First-principles data

[r²SCAN+SOC] Hf4AuZnN2 (space group P-6m2), (11-20) surface, 4.8 Å film: vacuum work function = 3.66 eV